Simulation summary

According to LAK + Landauer transport, hydrogen at a Σ13 (510)[001] symmetrical tilt grain boundary in body-centered cubic molybdenum (interstitially segregated, 3.95 solute atoms per square nanometre) (remark: the same calculation in r2SCAN missed its lab check on pure metals' clean boundaries; may not be converged) has a specific resistance added to the clean boundary's of -0.080 fΩ m², a specific resistance of 0.544 fΩ m², a mean electron reflection probability of 39.4 % and a Landauer conductance per area of 0.7237 ×10¹⁵ S/m².